DFT results

[r2SCAN meta-GGA] AgLa3Ni [C2/m, no. 12]: mean Bader charge (La) = 0.87 e, mean Bader charge (Ni) = -1.21 e, mean Bader charge (Ag) = -1.35 e
[r2SCAN shifted to the HSE06 gap] K2MgO6Se2 [R-3m, no. 166]: onset of direct absorption at 1 per μm = 6.10 eV, calculated onset above band gap = 0.02 eV, onset of direct absorption at 10 per μm = 6.12 eV, direct absorption at 589 nm = 0.00 per μm, efficiency of an ideal solar cell 0.5 μm thick by direct absorption = 0.0 %
[r2SCAN meta-GGA] BaIn2Pt2 [C2/c, no. 15]: reflectance (450 nm) = 39 %, reflectance (550 nm) = 52 %, reflectance (633 nm) = 59 %, reflectance (650 nm) = 60 %
[r2SCAN+rVV10] As2DyK3S8 [C2/c, no. 15]: electron density of states mass = 1.0 m_e, effective density of conduction states at 300 K = 2.6e+19 per cm³, distance to the next conduction band = 0.29 eV, hole mass = 1.3 m_e, hole density of states mass = 1.5 m_e, effective density of valence states at 300 K = 4.7e+19 per cm³
[r2SCAN+U+rVV10] I8Mn3V [R-3m, no. 166]: volume = 33.8 Å³/atom
[r2SCAN meta-GGA] Cu2IrO5 [C2/c, no. 15]: mean Bader basin volume (Cu) = 8.4 Å³, mean Bader basin volume (Ir) = 11.2 Å³, mean Bader basin volume (O) = 10.9 Å³
[r2SCAN meta-GGA] CoNi [Pmmn, no. 59]: absorption of a small sphere in water (400 to 700 nm) = 11 μm²/μm³, absorption of a small sphere in water (700 to 1350 nm) = 3.6 μm²/μm³
[r2SCAN+SOC] AlGaMgTe4 [I-4, no. 82]: r2SCAN gap with the coupling = 1.49 eV
[r2SCAN meta-GGA] ScRhIn [P-62m]: reflectance (450 nm) = 52 %, reflectance (550 nm) = 47 %, reflectance (633 nm) = 47 %, reflectance (650 nm) = 46 %
[r2SCAN+rVV10] β′-As2Te3: mean electron mass = 0.12 m_e; vs experimental value: As2Te3 (C2/m): electron mass = 0.36 m_e (300 K)
[r2SCAN meta-GGA] FeMo5 [Cmmm, no. 65]: field gradient Vzz (Fe) = -0.55 ×10²¹ V/m², field gradient's asymmetry (Fe) = 0.99
[r2SCAN+rVV10] Rb2Ca2USe6 [C2/m]: electrons per atom (filled shells, Rb 4p) = 6.0, band centre from the valence band top (filled shells, Rb 4p) = -10.27 eV, electrons per atom (filled shells, U 6d) = 2.9, electrons per atom (filled shells, U 5f) = 2.8, band centre from the valence band top (filled shells, U 5f) = -0.83 eV, electrons per atom (filled shells, Se 4p) = 4.8
[r2SCAN meta-GGA] La2Mn3P4Rh [P-4m2, no. 115]: plasma frequency = 1.75 eV, rms Fermi velocity = 2.06 ×10⁵ m/s, resistivity times mean free path = 36.1 ×10⁻¹⁶ Ω m², lowest plasma frequency = 1.10 eV, highest plasma frequency = 2.00 eV, resistivity times mean free path along best axis = 28.2 ×10⁻¹⁶ Ω m²
[r2SCAN shifted to the HSE06 gap] RaCoCm2S5 [I4/mcm, no. 140]: refractive index at 589 nm (across c) = 2.77, refractive index at 589 nm (along c) = 2.98
[r2SCAN meta-GGA] Al3Yb [Pm-3m, no. 221]: absorption of a small sphere in water (400 to 700 nm) = 9.2 μm²/μm³, absorption of a small sphere in water (700 to 1350 nm) = 4.7 μm²/μm³
[r2SCAN meta-GGA] Ni4Sn6Sr [I-42m, no. 121]: energy of formation = -0.22 eV/atom
[r2SCAN meta-GGA] SnTiZr [P4/nmm, no. 129]: quadrupole coupling size (Ti) = 1.99 MHz, highest NQR line (Ti) = 0.427 MHz, field gradient Vzz (Sn) = -2.29 ×10²¹ V/m², field gradient's asymmetry (Sn) = 0.00
[r2SCAN meta-GGA] Sr3Cu2Ga4 [C2/m]: absorption of a small sphere in water (400 to 700 nm) = 23 μm²/μm³, absorption of a small sphere in water (700 to 1350 nm) = 5.6 μm²/μm³
[r2SCAN meta-GGA] Ga4V5 [P6_3/mcm, no. 193]: log moment slope with log volume = 4.63, hydrostatic bulk modulus = 101 GPa
[r2SCAN meta-GGA] AsPSc4Se2 [P2/m, no. 10]: electrons per atom (filled shells, P 3p) = 4.1, band centre from the Fermi level (filled shells, P 3p) = -3.62 eV, electrons per atom (filled shells, Se 4p) = 4.8, band centre from the Fermi level (filled shells, Se 4p) = -4.72 eV
[r2SCAN meta-GGA] LaNi4Sn [Cmmm, no. 65]: unscreened plasma energy of free electrons = 4.13 eV, least unscreened plasma energy over polarisations = 3.67 eV, lowest plasmon = 14.04 eV, plasmonic quality −ε1/ε2 at 633 nm = 0.52, sunlight absorbed by an opaque piece = 36 %, daylight through a 10 nm film = 30 %
[r2SCAN meta-GGA] CuV9 [Cmmm, no. 65]: bulk modulus = 189 GPa
[r2SCAN meta-GGA] AgF6V [C2/m, no. 12]: distance to the next valence band = 0.09 eV
[r2SCAN+U] Ag2CaCoF6 [P2_1/c, no. 14]: nearest neighbours (Co–F) = 2.04 Å, nearest neighbours (Ca–F) = 2.24 Å, nearest neighbours (Ag–F) = 2.40 Å
[r2SCAN meta-GGA] Ag4Al3Ca2Mg [P-4m2, no. 115]: width of hyperbolic range = 0.00 eV, mean interband ε2 from 800 to 2500 nm = 30
[r2SCAN+rVV10] AgBa12Pt5 [C2/m, no. 12]: plasma frequency = 2.16 eV, rms Fermi velocity = 3.95 ×10⁵ m/s, resistivity times mean free path = 42.7 ×10⁻¹⁶ Ω m², lowest plasma frequency = 1.96 eV, highest plasma frequency = 2.51 eV, resistivity times mean free path along best axis = 32.8 ×10⁻¹⁶ Ω m²
[HSE06 hybrid DFT] Al2O8Sr3Ti [P-3m1, no. 164]: calculated band gap = 4.03 eV
[r2SCAN meta-GGA] Pd12PtBi3 [P4/mmm]: states at the Fermi level = 0.36 per eV per atom
[r2SCAN meta-GGA] HfInIrMg [P4mm, no. 99]: bulk modulus = 87 GPa
[r2SCAN meta-GGA] Zr3TaN4 [R-3m]: shear modulus = 161 GPa, Young's modulus = 406 GPa, Poisson ratio = 0.26, density = 9.10 g/cm³, hydrostatic bulk modulus = 283 GPa, universal anisotropy index = 0.58
[r2SCAN meta-GGA] CaAu2SnSe4 [I222]: r2SCAN gap without the coupling = 1.38 eV
[r2SCAN meta-GGA] Pr2CBr [P63/mmc]: plasma frequency = 3.34 eV, rms Fermi velocity = 5.16 ×10⁵ m/s, resistivity times mean free path = 23.1 ×10⁻¹⁶ Ω m², lowest plasma frequency = 0.48 eV, highest plasma frequency = 4.08 eV, resistivity times mean free path along best axis = 15.5 ×10⁻¹⁶ Ω m²